Calculated properties

scalar-relativistic MP2 gives an isolated pair of neutral La and Pb atoms (lowest electronic state found, relative to the separate atoms) (remark: not checked against measurements; lacks spin-orbit coupling, which matters here; less sure, as one determinant describes the pair poorly) an E_int at R = 2 Å of 6.941 eV.
scalar-relativistic Hartree-Fock gives a neutral Ta atom interacting with a neutral Hg atom in vacuum (most stable electronic state found, E = 0 for the dissociated atoms) (remark: not checked against measurements; lacks spin-orbit coupling, which matters here) an E_int at R = 1.2 Å of 131.7 eV, an E_int at R = 1.3 Å of 86.75 eV, an E_int at R = 1.4 Å of 58.16 eV, an E_int at R = 1.5 Å of 39.61 eV, an E_int at R = 1.6 Å of 27.32 eV and an E_int at R = 1.8 Å of 13.28 eV.
scalar-relativistic CCSD(T) gives a neutral Os atom interacting with a neutral Hg atom in vacuum (most stable electronic state found, E = 0 for the dissociated atoms) (remark: not checked against measurements; lacks spin-orbit coupling, which matters here) an E_int at R = 1.2 Å of 139.9 eV, an E_int at R = 1.3 Å of 91.77 eV, an E_int at R = 1.4 Å of 60.83 eV, an E_int at R = 1.5 Å of 40.67 eV, an E_int at R = 1.6 Å of 27.58 eV and an E_int at R = 1.8 Å of 12.15 eV.